{"formula": "tetragonal SnTi₂", "sg": "I4/mmm, No. 139", "xc": "DFT (r2SCAN)", "interband contribution to ε2 at 0.5 eV": 35, "interband contribution to ε2 at 0.75 eV": 37, "interband contribution to ε2 at 1 eV": 45, "interband contribution to ε2 at 1.25 eV": 35, "interband contribution to ε2 at 1.5 eV": 28, "interband contribution to ε2 at 2 eV": 21}